{"compound": "H_O in low-density a-InGaZnO4 (5.53 g/cm³)", "system": "total charge -1, r(H–Zn) = 1.75 Å, r(H–In) = 1.80 Å, r(H···O) = 2.67 Å to the nearest O", "method": "r²SCAN", "remark": "a learned potential made the glass; this method's wavenumbers just missed their lab check", "largest harmonic wavenumber of the hydrogen vibrations [cm⁻¹]": 1610, "Bader charge of the hydrogen atom [e]": -0.41}
{"compound": "pristine (100) facet of Cu", "system": "ordered monolayer of the thiol C8H18S (R-SH → RS* + ½ H2, R = octyl), 2-molecule cell, 5.26 molecules/nm²", "method": "r²SCAN+rVV10 on rev-vdW-DF2 geometries", "remark": "not checked against measurements", "work function Φ of the uncoated substrate [eV]": 4.66}
{"compound": "3C-CSi", "system": "B in an interstitial position (B_i), q = +3, n_def = 1 × 10²⁰ cm⁻³, no scattering by free carriers", "method": "PBEsol (partly with r²SCAN force constants) + T-matrix and Boltzmann transport", "remark": "the same calculation in r2SCAN missed its lab check on dopants that give free carriers; the defect's scattering is probably a little low; may not be converged in the phonon mesh", "phonon thermal conductivity k_ph at room temperature for a Casimir length of 20 nm [W m-1 K-1]": 29.3, "phonon thermal conductivity k_ph at room temperature for a Casimir length of 100 nm [W m-1 K-1]": 70.8, "phonon thermal conductivity k_ph at room temperature for a Casimir length of 1000 nm [W m-1 K-1]": 161}
{"compound": "amorphous SiO2 with 4.1 OH per nm²", "system": "reaction O-H* + HfCp(NMe2)3 → O-Hf(C5H5)(NMe2)2* + HNMe2 (HfCp(NMe2)3 = (cyclopentadienyl)tris(dimethylamido)hafnium) at a full inhibitor layer of butanoic acid (bound by nPrCOOH + OH* → C4H7O2* + H2O; 3.4 per nm²), less one molecule per cell,, 1.45 nm² cell, gas at 10 Pa", "method": "transition-state theory on ωB97M-V//r²SCAN+rVV10", "remark": "not checked against measurements; from a constrained structure, not a true saddle; one patch of a glass that a learned potential made; the separated products may be too high; the slab has a lower form; with estimated vibrations", "log10 of net reaction events per site per second at 150 °C, disregarding competing reactions": 4.1, "log10 of net reaction events per site per second at 250 °C, disregarding competing reactions": 4.1, "log10 of net reaction events per site per second at 350 °C, disregarding competing reactions": 4.0}